amorphous form of InGaZnO₄, Ga atom (bonded to 4 O; 3.93 Å from the defect) at interstitial H (charge -1; as H on metal; nearest metals Zn at 1.7 Å, Zn at 1.7 Å, Ga at 2.8 Å, Zn at 3.4 Å and Ga at 3.5 Å) | r2SCAN (remark: not checked against measurements; a learned potential made the glass; usually not the lowest form at this charge; includes a lasting rearrangement of the glass; without the cell's charged background, about 0.2 eV higher per unit of positive charge; with the core hole its sign may differ) | Ga 1s binding energy shift in the initial-state approximation, relative to the Ga mean in the pristine film: -0.38 eV | initial-state ΔBE(Ga 1s) vs. the same atom without the defect: -0.05 eV
a-SiO₂ slab carrying 1.4 free OH per nm² of surface, etch step (*O)3Si(OH) + HF(g) → (*O)2SiF(OH) + *OH (HF breaking the Si-O back bond), four-coordinate Si site, Si-O = 1.62/1.64/1.64/1.66 Å in the initial state, 1.64 Å bond dissociates, 1.45 nm² periodic cell | transition-state theory on HSE06-D3(BJ)//r2SCAN+rVV10 (remark: r2SCAN+rVV10 missed its lab check on barriers; a lower adsorbed state, with the proton already passed, may exist; one patch of a glass that a learned potential made; one site of one small amorphous model; the surface is metastable, as it has a lower form) | log10 of the rate constant in s⁻¹ for reaction from the adsorbed state at 25 °C: -7.7 | log10 of the rate constant in s⁻¹ for reaction from the adsorbed state at 250 °C: 0.6 | log10 of the rate constant in s⁻¹ for reaction from the adsorbed state at 600 °C: 5.1